Pt2Pd3Ge2Si3 in P3m1 was studied in PET-OMat-S (machine-learned potential), where its volume per atom equals 17.2 Å3/atom.